| formula | symmetry | system | functional | magnetic moment of La (at the transition state) [μB] | relaxation volume (at the transition state) [Å³] | shortest La-Ti distance (at the transition state) [Å] |
|---|---|---|---|---|---|---|
| hexagonal Ti | P6_3/mmc, #194 | La diffusion via vacancies, substituting for Ti, as a complex with a vacant Ti site | r²SCAN | 0.02 | 5.3 | 2.84 |